Compound; Symmetry; Functional; Result
Sc₂AlSi₂; Immm; r2SCAN; "nearest neighbours (Si–Si) 2.34 Å; nearest neighbours (Al–Si) 2.53 Å; nearest neighbours (Sc–Si) 2.84 Å"
BaAgGa3; I4mm; r2SCAN; "nearest neighbours (Ag–Ga) 2.68 Å; nearest neighbours (Ga–Ga) 2.70 Å; nearest neighbours (Ba–Ga) 3.45 Å"
Y₃CrS₆; Pnnm; r2SCAN; "nearest neighbours (Cr–S) 2.35 Å; nearest neighbours (Y–S) 2.72 Å"
La₃RhAg; Cmcm; r2SCAN; "nearest neighbours (La–Rh) 2.73 Å; nearest neighbours (La–Ag) 3.36 Å"
BaZrAs₂; R3m; r2SCAN+rVV10; "nearest neighbours (Zr–As) 2.77 Å; nearest neighbours (Ba–As) 3.20 Å"
Ti₄Ta₃; P2₁/m; r2SCAN; "nearest neighbours (Ta–Ta) 2.79 Å; nearest neighbours (Ti–Ti) 2.79 Å"
Th₄Si₃S; I4/mmm; r2SCAN; "nearest neighbours (Th–Si) 2.98 Å; nearest neighbours (Th–S) 2.99 Å"
CsScV2O7; C2; r2SCAN; "nearest neighbours (V–O) 1.67 Å; nearest neighbours (Sc–O) 2.08 Å; nearest neighbours (Cs–O) 3.13 Å"
C₂₀H₂₂CuO₄; P1̄; r2SCAN+rVV10; "nearest neighbours (H–C) 1.08 Å; nearest neighbours (C–O) 1.29 Å; nearest neighbours (C–C) 1.39 Å; nearest neighbours (Cu–O) 1.91 Å"
LiMgCdF₆; P4₂nm; r2SCAN; "nearest neighbours (Mg–F) 1.98 Å; nearest neighbours (Li–F) 2.01 Å; nearest neighbours (Cd–F) 2.13 Å"
BaAl11; I41/amd; r2SCAN; "nearest neighbours (Al–Al) 2.73 Å; nearest neighbours (Ba–Al) 3.51 Å"
KScHBP2O9; P-1; r2SCAN; "nearest neighbours (H–O) 0.97 Å; nearest neighbours (B–O) 1.45 Å; nearest neighbours (P–O) 1.51 Å; nearest neighbours (Sc–O) 2.06 Å; nearest neighbours (K–O) 2.82 Å"